Computed values

Crystal  Symmetry  Case  Method  Remark  Result  measured
α-dimagnesium tricarbide  -  lithium on the magnesium site, 1 in 16  r2SCAN+D3(BJ)-ATM  doubtful: the moment doesn't fit the electron count, so bands are partly filled on this k-mesh  total magnetic moment per cell 0.778 Bohr magnetons; largest on-site spin moment 0.050 Bohr magnetons  -
trigonal FeC6Sn2N6  P-3, No. 147  isolated sheet, 1 layer  DFT (LDA)  -  computed electronic band gap 3.73 eV  -
rhombohedral Cd5ZnS3Se3  R3, No. 146  -  DFT-HSE06  -  computed widest DOS gap near the Fermi level E_F 1.706 eV; computed energy gap between occupied and unoccupied states 1.706 eV  -
Cu3BiO4  Pm-3n  -  HISS  -  mean density of states in a window of roughly ±0.4 eV centred on E_F 0.315 states/eV per atom  -
trigonal Ag6Mo2O7F3Cl  P3m1, No. 156  sulfur on the oxygen site (site 2 of 3), 1 in 14  DFT-PBEsol  -  substitution energy 1.64 eV  -
cubic HfTiMoNi  F-43m, No. 216  -  HISS  -  mean density of states in a window of roughly ±0.2 eV centred on E_F 0.354 states/eV per atom; avg. Fermi velocity v_F 4.184 10⁵ m/s  -
monoclinic Zn3PBrI2  Pm, No. 6  selenium on the phosphorus site, 1 in 4  DFT-HSE06  -  computed widest DOS gap near the Fermi level E_F 2.454 eV; computed energy gap between occupied and unoccupied states 0.000 eV  -
cubic Hf4BN3  Pm-3m, No. 221  -  DFT-PBEsol  -  mean density of states in a window of roughly ±0.4 eV centred on E_F 0.271 states/eV per atom  -
BaHf2O5  C2/m  P substituting for O (site 5 of 8), 1 in 30  r2SCAN+D3(BJ)-ATM  doubtful: it includes the strain energy of another functional's geometry  substitution energy 6.72 eV  -
orthorhombic La2PdCu  Amm2, No. 38  (010)-oriented surface, 3.9 Å film  vdW-DF-cx  -  mean density of states in a window of roughly ±0.2 eV centred on E_F 1.197 states/eV per atom  -
monoclinic strontium pyrotantalate  C2/m, No. 12  -  DFT-HSE06  -  computed electronic band gap 6.14 eV  Sr2Ta2O7 (Cmcm): band gap = 4.5 eV
YCr6Ge6  P6/mmm  (10-11) surface, 3.9 Å film  DFT-HSE06  -  WF 4.67 eV  -
monoclinic LiLa3Ti4O12  Cm, No. 8  neutral lanthanum vacancy (11-fold site), 40-atom cell  DFT-r2SCAN  -  mean density of states in a window of roughly ±0.4 eV centred on E_F 0.202 states/eV per atom  -
hexagonal Sr2Zn6Ga3  P-62m, No. 189  -  DFT-HSE06  -  computed electronic band gap 0.00 eV  -
Cu3Au-type TaIr3  -  manganese on the tantalum site, 1 in 8  DFT-PBEsol  -  mean density of states in a window of roughly ±0.4 eV centred on E_F 0.525 states/eV per atom; spin polarization near the Fermi level 17.12 %; total magnetic moment per cell 3.178 Bohr magnetons; largest on-site spin moment 3.226 Bohr magnetons  -
Ru2CuAl3  P4/mmm  -  DFT-r2SCAN  -  lattice constant a 3.034 angstrom; c-axis length 8.595 angstrom; D_calc 7.272 g/cc; nearest-neighbor distance averaged over all atoms 2.546 angstrom; average distance from Ru to its 14 nearest neighbors 2.747 angstrom  -